DFT results

## Cs2SnCl4 [I4/mmm]
HSE06 hybrid DFT results
computed smallest direct band-gap energy E_g,dir: 1.97 eV